At the PBE+D3(BJ) level, As_Se (site 1 of 3) in W₃MoS₅Se₃ (P3m1, #156) (on 1 of 9 sublattice sites) (remark: doubtful) shows a total spin moment per cell of 0.367 Bohr magnetons and a highest spin moment of any atom of 0.057 Bohr magnetons. At the PBE level, Ga_Be in Be₄TeO₇ (F4̄3m, #216) (on 1 of 16 sublattice sites) (remark: doubtful) shows a total spin moment per cell of 0.372 Bohr magnetons and a highest spin moment of any atom of 0.026 Bohr magnetons. According to PBE+D3(BJ), V_Ge⁰ in alpha-quartz GeO₂ (P3₁21, #152) (27-site supercell) has a total spin moment per cell of 4 Bohr magnetons and a highest spin moment of any atom of 0.824 Bohr magnetons. At the rev-vdW-DF2 level, Ge_Bi in matlockite-type BiOI (on 1 of 8 sublattice sites) shows a total spin moment per cell of 0.999 Bohr magnetons and a highest spin moment of any atom of 0.288 Bohr magnetons. At the PBE+D3(BJ) level, V_P⁰ in AlGaNP (R3m, #160) (28-site supercell) (remark: doubtful) shows a total spin moment per cell of 0.926 Bohr magnetons. At the PBE+D3(BJ) level, V_Li⁰ (3-fold site) in LiScS₂ (P3m1, #156) (36-site supercell) (remark: doubtful: the moment doesn't fit the electron count, so bands are partly filled on this k-mesh) shows a total spin moment per cell of 0.750 Bohr magnetons and a highest spin moment of any atom of 0.146 Bohr magnetons. According to TASK, Ca_Na in NaLi₂H₃ (P3̄m1, #164) (on 1 of 9 sublattice sites) has a total spin moment per cell of 1 Bohr magnetons and a highest spin moment of any atom of 0.177 Bohr magnetons. According to PBE, V_Al⁰ in GaAlN₂ (C222, #21) (32-atom supercell under -1.5% (110) biaxial strain ({100} of the parent cubic lattice)) has a total spin moment per cell of 3 Bohr magnetons and a highest spin moment of any atom of 0.225 Bohr magnetons. According to LDA, In_Si in Ge₉Si (R3m, #160) (on 1 of 4 sublattice sites) (remark: doubtful) has a total spin moment per cell of 0.000 Bohr magnetons and a highest spin moment of any atom of 0.000 Bohr magnetons. At the LDA level, Se_P in Al₃PAsSb (P3m1, #156) (on 1 of 4 sublattice sites) (remark: doubtful) shows a total spin moment per cell of 0.239 Bohr magnetons and a highest spin moment of any atom of 0.006 Bohr magnetons. According to SCAN, a neutral F interstitial in CaSrF4 (R-3m) (24-atom cell) has a total spin moment per cell of 1 Bohr magnetons and a highest spin moment of any atom of 0.572 Bohr magnetons. According to HSE06, P_Te (site 1 of 3) in WMoSeTe₃ (P3m1, #156) (on 1 of 12 sublattice sites) (remark: doubtful) has a total spin moment per cell of 0.500 Bohr magnetons and a highest spin moment of any atom of 0.039 Bohr magnetons. According to LDA, Se_Cl in corderoite (Hg₃S₂Cl₂) (with 12.5% selenium) has a total spin moment per cell of 0.998 Bohr magnetons and a highest spin moment of any atom of 0.405 Bohr magnetons. At the LDA level, Ti_Sb (6-fold site) in Sb₂Se₃ (Pnma, #62) (with 12.5% titanium) shows a total spin moment per cell of 0.991 Bohr magnetons and a highest spin moment of any atom of 0.863 Bohr magnetons. According to PBE, V_Al⁰ (site 1 of 2) in defect chalcopyrite ZnAl₂Se₄ (35-site supercell) has a total spin moment per cell of 1 Bohr magnetons and a highest spin moment of any atom of 0.234 Bohr magnetons. According to r²SCAN, Ni_Ag (site 2 of 2) in K₂Ag₂SiGeO₆ (C2, #5) (on 1 of 6 sublattice sites) has a total spin moment per cell of 1 Bohr magnetons and a highest spin moment of any atom of 0.944 Bohr magnetons.